Calculated properties

r2SCAN+rVV10 predicts that H2O adsorbed on a full inhibitor layer of 1,2,4-triazole (bound by triazole + OH* → C2H2N3* + H2O; 4.2 per nm²) on amorphous HfO2 with 6.7 OH per 100 Å² of surface (cell footprint 1.19 nm²) (remark: one patch of a glass that a learned potential made) has a minimum O(molecule)–Hf(surface) distance of 2.41 Å, a minimum H(molecule)–O(surface) distance of 1.80 Å and a q_Bader of the adsorbed molecule of -0.01 e.